First-principles data

| formula | case | theory | remark | ΔE of ligand uptake [eV] |
|---|---|---|---|---|
| amorphous form of ZrF4 | reaction Zr(py)* + pyridine(g) → Zr(py)2* (py = pyridine) at a top Zr atom (originally bonded to 6 F), simulation cell with a 1.39 nm² cross-section parallel to the surface | rev-vdW-DF2//r²SCAN+rVV10 | not checked against measurements; one site of one small amorphous model | -1.37 |
| bare (0001) surface of α-Al2O3 | reaction AlCl3* + TMEDA(g) → AlCl3(TMEDA)* (TMEDA = tetramethylethylenediamine) at a top Al atom (originally bonded to 3 O), simulation cell with a 1.37 nm² cross-section parallel to the surface | HSE06-D3(BJ)//r²SCAN+rVV10 | not checked against measurements; a state may be metastable | 0.16 |
| SrF2(111) facet | reaction Sr(OCH3)* + F* + Si(CH3)3(OCH3)(g) → Sr(OCH3)2* + SiF(CH3)3(g) at a top Sr atom (originally bonded to 7 F), simulation cell with a 1.29 nm² cross-section parallel to the surface | ωB97M-V//r²SCAN+rVV10 | not checked against measurements | 0.35 |
| LaF3(0001) | reaction La(SCH3)* + F* + CH3SH(g) → La(SCH3)2* + HF(g) at a top La atom (originally bonded to 9 F), 1.33 nm² cell | ωB97M-V//r²SCAN+rVV10 | not checked against measurements | 0.66 |
| bare (111) facet of bixbyite-structured Sc2O3 | reaction Sc(CF3COO)* + CF3COOH(g) → Sc(CF3COO)2* + H* (on O) at a top Sc atom (originally bonded to 5 O), simulation cell with a 1.67 nm² cross-section parallel to the surface | RPBE//r²SCAN+rVV10 | not checked against measurements; a state may be metastable | -0.10 |
| fluorinated monoclinic ZrO2(-111) surface at a F coverage of 18.0 nm⁻² | reaction Zr(CH3)3* + F* + CH4(g) → Zr(CH3)4* + HF(g) at a top Zr atom (originally bonded to 6 F; already out on the surface, 6.4 Å from its lattice site), rebuilt surface, 1.33 nm² simulation cell | RPBE//r²SCAN+rVV10 | not checked against measurements; the surface has many rebuilt forms, and lower ones may exist; the surface is metastable, as it has a lower form | 3.28 |
| alpha-AlF3(11-20) | reaction Al(C2H5)* + F* + Zn(C2H5)2(g) → Al(C2H5)2* + ZnF(C2H5)(g) at a top Al atom (originally bonded to 5 F), simulation cell with a 1.39 nm² cross-section parallel to the surface | ωB97M-V//r²SCAN+rVV10 | not checked against measurements; a state may be metastable | 2.08 |
| bare (111) facet of bixbyite-structured Y2O3 | reaction YCl3* + THF(g) → YCl3(THF)* at a top Y atom (originally bonded to 5 O), simulation cell with a 1.94 nm² cross-section parallel to the surface | rev-vdW-DF2//r²SCAN+rVV10 | not checked against measurements; a state may be metastable | -0.39 |
| beta-PbF2 (111) | reaction PbBr* + F* + HBr(g) → PbBr2* + HF(g) at a top Pb atom (originally bonded to 7 F), simulation cell with a 1.35 nm² cross-section parallel to the surface | RPBE//r²SCAN+rVV10 | not checked against measurements; may include a rearrangement of the surface | 0.23 |
| YF3(010) facet | reaction Y(OCH3)* + F* + Si(CH3)3(OCH3)(g) → Y(OCH3)2* + SiF(CH3)3(g) at a top Y atom (originally bonded to 8 F), simulation cell with a 1.66 nm² cross-section parallel to the surface | RPBE//r²SCAN+rVV10 | not checked against measurements | 0.19 |
| HfF4(-111) facet | reaction Hf(NMe2)* + F* + Ga(NMe2)3(g) → Hf(NMe2)2* + GaF(NMe2)2(g) at a top Hf atom (originally bonded to 6 F), simulation cell with a 1.78 nm² cross-section parallel to the surface | HSE06-D3(BJ)//r²SCAN+rVV10 | not checked against measurements; a state may be metastable | 0.17 |
| surface-fluorinated rutile-type SnO2(110) with an areal F density of 9.3 nm⁻² | reaction Sn* + NH3(g) → Sn(NH3)* at a top Sn atom (originally bonded to 5 O and 1 F), simulation cell with a 1.29 nm² cross-section parallel to the surface | RPBE//r²SCAN+rVV10 | not checked against measurements; a state may be metastable; sensitive to the slab's thickness | -0.23 |